Computed values

Crystal & Space group & System & Method & Remark & Calculated band gap [eV] & expt. \\
\hline
MgPbF$_6$ & No. 225 & - & HSE06 & - & 5.22 & - \\
AcSCl & No. 216 & - & HSE12 & - & 5.09 & - \\
HfVN2 & I41/amd & - & SOGGA & not the ground state & 0.00 & - \\
NaH2N & P-421m & -1% biaxial strain in the (001) plane & DD-RSH-CAM & - & 6.15 & - \\
Nb$_3$W$_3$Mo$_3$MnFe$_2$ & No. 44 & - & PBEsol & - & 0.00 & - \\
HgCdTe$_2$ & No. 156 & - & HSEsol & - & 0.00 & - \\
SrAgO2 & C2/m & -1.2% uniaxial strain along [001] & SOGGA11-X & - & 3.27 & - \\
HfPdGe & No. 216 & - & HSE06 & - & 0.82 & - \\
InPO$_4$ (indium orthophosphate) & No. 82 & on the lattice of GaPO4 & PBEsol & - & 3.37 & unstrained InPO4 (Cmcm): band gap 3.8 eV \\
AlGaSb2O8 & P2 & -0.5% biaxial strain in the (001) plane & rev-vdW-DF2 & - & 1.88 & - \\
ScIn$_2$N$_3$ & No. 164 & -0.75% biaxial strain in the (0001) plane & HSE06 & - & 2.26 & - \\
SiGe$_3$ & No. 63 & - & r2SCAN & - & 0.60 & - \\
LiNi$_7$ & No. 225 & on the lattice of PtNi7 & r2SCAN & - & 0.00 & - \\
NbSe$_2$IBr & No. 2 & - & HSE06+D3(BJ) & - & 1.69 & - \\
Rb$_3$TeF & No. 221 & +2% biaxial strain in the (001) plane & DD-r²SCANH+SOC & - & 3.79 & - \\
IrB (iridium monoboride) & No. 63 & - & HSEsol & - & 0.00 & - \\
NaBrF$_2$ & No. 194 & -1.5% uniaxial strain along [0001] & DD-r²SCANH & - & 5.76 & - \\
CaLa$_2$GeN & No. 123 & - & TM & - & 0.00 & - \\
Pb$_2$Ge$_3$Si$_3$ & No. 6 & - & r²SCAN+SOC & - & 0.00 & - \\
LaYMo$_2$N$_6$ & No. 6 & +2.4% uniaxial strain along [001], other dimensions held & M06-HF & - & 7.81 & - \\
B$_3$N$_2$P & No. 119 & at 20 GPa & DD-RSH-CAM & - & 2.11 & - \\
Pb$_4$Cd$_2$S$_3$Se$_3$ & No. 12 & +0.75% uniaxial strain along [010] & GW (G0W0 from r²SCAN) & - & 1.02 & - \\
Ga$_2$SiTe & No. 122 & -1% uniaxial strain along [001] & PBEsol+D3 & - & 0.79 & - \\
LiLuPdSn & F-43m & on the lattice of LiLuNiSn & r²SCAN+rVV10 & - & 0.58 & - \\